| Compound | Case | Theory | Harmonic wavenumber of the highest-frequency mode [1/cm] |
|---|---|---|---|
| aqueous [InI2(H2O)4]⁺ ion | singlet with a distorted octahedral ligand arrangement | B3LYP-D4/C-PCM with no outer waters | 3795 |
| aqueous [Co(C10H13N2O8)(H2O)]⁻ | distorted octahedral, quartet, ligand bound by 2 amine N and 3 carboxyl O, protonated at carboxyl O; ligand, in any protonation state: ethylenediaminetetraacetate | B3LYP-D4/C-PCM with no outer waters | 3803 |
| [Mn(C3H4N2)2(H2O)4]²⁺(aq) | octahedral, sextet, ligand bound by 2 ring N, protonated at ring N ×2; ligand, in any protonation state: imidazole | B3LYP-D4/C-PCM with no outer waters | 3837 |